First-principles data

| crystal | space group | case | theory | remark | d(Mo–Ge) for the 4 closest Ge atoms [Å] |
|---|---|---|---|---|---|
| diamond-cubic germanium | Fd-3m, cubic | point defect Mo_{Ge}, uncharged, 2 unpaired e⁻ | DFT (PBEsol) | from a small supercell, whose images affect the defect strongly | 2.47 |